Computed values

Formula	Method	Surface energy σ [J m-2]
beta-SeO2(100) surface	r²SCAN+rVV10	0.43